First-principles data

According to RPBE//rev-vdW-DF2, the reaction Ru(EtCp)(dmpd)* + O* → Ru(CH3C(CH)CHC(CH2)CH3)(EtCp)* + OH* on Ru(0001) precovered with 7.5 O per nm² (1.59 nm² cell, dmpd: 2,4-dimethylpentadienyl) has an activation barrier from the separately adsorbed reactants of 1.06 eV.
At the r2SCAN level, aluminum substituting for gallium (AlGa) in InGaZnO$_{4}$ [#10] (row-ordered Ga/Zn, charge state 0, Cs symmetry) shows a mean distance from Al to 3 O neighbours (for the defect's Al) of 1.816 Å and a net spin moment of 0 μB.
According to LDA, In/W co-substituted anatase TiO$_{2}$ with 2 In and 1 W on the Ti sublattice per 8 f.u. (lowest-energy configuration found, relaxed to zero stress, space group P1, parent anatase axes with a ≤ b, single domain at 0 K and constant strain) (remark: the same calculation in r2SCAN+rVV10 missed its lab check; the cell is polar, so this may be a frozen ferroelectric's response) has a lowest principal static permittivity of 17.8, a middle principal static permittivity of 51.6 and a highest principal static permittivity of 60.2.
At the ωB97M-V//r2SCAN+rVV10 level, the reaction O-H* + Ru(tmm)(CO)3 → O-Ru(CO)3(tmm·H)* (Ru(tmm)(CO)3 = tricarbonyl(trimethylenemethane)ruthenium) at a full inhibitor layer of aniline (bound by aniline + OH* → C6H6N* + H2O; 2.3 per nm²) on hydroxylated monoclinic ZrO2(-111), with 4.5 bridging OH per nm² (1.33 nm² cell) (remark: not checked against measurements) shows a reaction energy (from the separated reactants to the adsorbed products) of 0.12 eV.